Within GGA-PBEsol, AuAsO₄ in I4̄ is found to have an elastic constant C33 of 54.71 GPa, an elastic constant C44 of 27.60 GPa, a Poisson's ratio (Hill average) of 0.236, a longitudinal speed of sound in a polycrystal of 3.749 km/s, a transverse speed of sound in a polycrystal of 2.204 km/s and an elastic Debye temperature of 304.8 K. Ba₂SrAl₂MoO₉ in P3̄m1 was studied in r²SCAN, where its formation energy equals -3.00 eV/atom. LiClF in I4/mmm was studied in RPA@r²SCAN, where its formation energy equals -1.93 eV/atom. Rb2NaZnF6 in I4/mmm (on the lattice of K2NaZnF6) was studied in GGA-PBEsol (remark: without LO-TO splitting), where its highest zone-center phonon equals 468 cm-1. CaS₃ in Aea2 was studied in WC, where its volume equals 21.3 Å³/atom. Ru₂Ga₃ in I4/mmm was studied in r²SCAN-L, where its formation energy equals -0.30 eV/atom. Within MS-B86bl, CaPtPb2O6 in Cmmm (+3% uniaxial strain along [100]) is found to have a volume of 14.9 Å³/atom. Mg₂ZnO₃ in P3m1 was studied in r²SCAN, where its lattice constant a equals 3.267 Å, its lattice constant c equals 15.32 Å, its density equals 3.799 g/cm³, its mean distance to the nearest neighbour equals 1.971 Å, its shortest distance from Mg to its first shell of neighbours equals 1.960 Å and its longest distance from Mg to its first shell of neighbours equals 1.985 Å. GaAl₃As₄ in P4̄3m (ε_biax = +3% in the (001) plane, all other strains zero) was studied in GGA-PBEsol, where its calculated smallest direct gap equals 0.835 eV. Experiment gives unstrained Ga0.25Al0.75As (alloy, F-43m) a smallest direct gap of 2.42 eV (300 K, Schottky barrier photoresponse). Within HSE, Pd₂Cu₂InSn in I4mm ((110) plane strained biaxially by +0.8%) is found to have a calculated band gap of 0.00 eV. CuBC₄N₄ in P4̄3m (ε = -4.5% along [001], all other strain components zero) was studied in r²SCAN (remark: without LO-TO splitting), where its highest zone-center phonon equals 2351 cm-1. Within GGA-PBEsol, Cd₂SnSiAs₄ in I4̄2m is found to have a density of states within about 0.2 eV of the Fermi level of 0.106 states/eV per atom.